Simulation summary

| Crystal | Space group | Case | Method | Remark | Result |
|---|---|---|---|---|---|
| BeHg2STe2 | I-4m2, no. 119 | - | optPBE-vdW | - | shear modulus (Hill average) 16.55 GPa; Young's modulus (Hill average) 44.16 GPa; elastic constant C11 69.55 GPa; elastic constant C12 24.38 GPa; elastic constant C13 37.33 GPa; elastic constant C33 63.66 GPa |
| AgO2Pt | P2/m, no. 10 | - | r2SCAN meta-GGA | - | shear modulus (Hill average) 36.11 GPa; Young's modulus (Hill average) 99.80 GPa; Poisson's ratio (Hill average) 0.382; longitudinal speed of sound in a polycrystal 4.308 km/s; transverse speed of sound in a polycrystal 1.882 km/s |
| Li8O8SnZr | Amm2, no. 38 | - | MACE-MPA-0 (machine-learned potential) | - | shear modulus (Hill average) 39.63 GPa; Young's modulus (Hill average) 101.5 GPa; Poisson's ratio (Hill average) 0.281; longitudinal speed of sound in a polycrystal 6.313 km/s; transverse speed of sound in a polycrystal 3.484 km/s; elastic Debye temperature 517.9 K |
| indium selenobromide (InSeBr) | P6_3mc, no. 186 | - | PBEsol+D3 | doubtful: the cell is unstable against strain in DFT | shear modulus (Hill average) 15.24 GPa; Young's modulus (Hill average) 39.62 GPa; elastic constant C11 72.64 GPa; elastic constant C12 34.16 GPa; elastic constant C13 17.50 GPa; elastic constant C33 37.53 GPa |
| Ir8Mg | I4/mmm, no. 139 | - | MACE-MPA-0 (machine-learned potential) | - | shear modulus (Hill average) 171.7 GPa; Young's modulus (Hill average) 441.1 GPa; elastic constant C11 571.2 GPa; elastic constant C12 192.1 GPa; elastic constant C13 250.6 GPa; elastic constant C33 536.2 GPa |
| ordered Cd0.875Hg0.125S0.875Se0.125 | R3m, no. 160 | - | Stillinger-Weber (force field) | - | shear modulus (Hill average) 37.65 GPa; Young's modulus (Hill average) 93.45 GPa; elastic constant C11 113.2 GPa; elastic constant C12 34.68 GPa; elastic constant C13 31.88 GPa; elastic constant C33 117.9 GPa |
| Au4CdHf | C2/m, no. 12 | at the lattice parameters of HfAu4Zn | MACE-MPA-0 (machine-learned potential) | - | shear modulus (Hill average) 43.29 GPa; Young's modulus (Hill average) 120.0 GPa; Poisson's ratio (Hill average) 0.386; longitudinal speed of sound in a polycrystal 3.747 km/s; transverse speed of sound in a polycrystal 1.613 km/s; elastic Debye temperature 207.3 K |
| PbHg3Te4 | P-43m | - | MACE-MPA-0 (machine-learned potential) | - | shear modulus (Hill average) 2.29 GPa; Young's modulus (Hill average) 6.72 GPa; elastic constant C11 40.57 GPa; elastic constant C12 32.42 GPa; elastic constant C44 1.52 GPa; Poisson's ratio (Hill average) 0.468 |
| AgI6Na | P-1, no. 2 | - | DFT (PBEsol) | - | shear modulus (Hill average) 4.22 GPa; Young's modulus (Hill average) 10.88 GPa; Poisson's ratio (Hill average) 0.288; longitudinal speed of sound in a polycrystal 1.771 km/s; transverse speed of sound in a polycrystal 0.966 km/s |
| InAl3N2As2 | R3m | - | MACE-MPA-0 (machine-learned potential) | - | shear modulus (Hill average) 30.67 GPa; Young's modulus (Hill average) 82.84 GPa; elastic constant C11 126.5 GPa; elastic constant C12 72.34 GPa; elastic constant C13 63.12 GPa; elastic constant C33 190.0 GPa |
| CoNi4 | I4/m, no. 87 | - | DFT (PBEsol) | - | shear modulus (Hill average) 115.2 GPa; Young's modulus (Hill average) 296.8 GPa; elastic constant C11 360.1 GPa; elastic constant C12 154.2 GPa; elastic constant C13 185.4 GPa; elastic constant C33 327.3 GPa |
| ordered Hg0.25Mg0.75S | R3m, no. 160 | - | r2SCAN meta-GGA | - | shear modulus (Hill average) 19.07 GPa; Young's modulus (Hill average) 51.75 GPa; elastic constant C11 91.87 GPa; elastic constant C12 47.37 GPa; elastic constant C13 40.89 GPa |